Simulation summary

Formula; Case; Functional; Remark; Base-10 logarithm of the per-site net rate in s⁻¹ at 150 °C, assuming no competing reactions; Base-10 logarithm of the per-site net rate in s⁻¹ at 250 °C, assuming no competing reactions; Base-10 logarithm of the per-site net rate in s⁻¹ at 350 °C, assuming no competing reactions
clean W(110); "reaction HfCl4 → HfCl3* + Cl* at a full inhibitor layer of iodoethane (bound by EtI → C2H4* + I* + ½ H2; 2.7 per nm²), less one molecule per cell,, lateral cell area 1.48 nm², under 10 Pa of gas"; transition-state theory on rev-vdW-DF2//r²SCAN+rVV10; "not checked against measurements; a lower path may exist; from a constrained structure, not a true saddle; the inhibitors move aside, over an unknown barrier; the reference layer relaxed to a lower form; the top may be a constrained point on the way into the layer; with estimated vibrations"; -1.1; 1.6; 1.0